- free-standing (101) slab of polar orthorhombic (Pca21) ZrO2 with 8 cation layers, polar axis: c, surface substitution: O by NH, 3 per face, cell area: 37 Å²: r2SCAN+rVV10 (remark: not checked against measurements; it may have no barrier to the lower form; only metastable) effective coordination number in cation layer 7 (counted from the polarization's positive face) 6.2, effective coordination number in cation layer 8 (counted from the polarization's positive face) 5.1